Simulation summary

crystal & symmetry & system & theory & m_Cr at the TS [μ_B] \\
\hline
titanium trialuminide (TiAl3) & I4/mmm & chromium diffusion by exchange with a vacancy, starting from Cr_Al + V_Al, lowest-energy pair with Cr moved to the Ti site & optB86b-vdW on r²SCAN geometries & 2.46 \\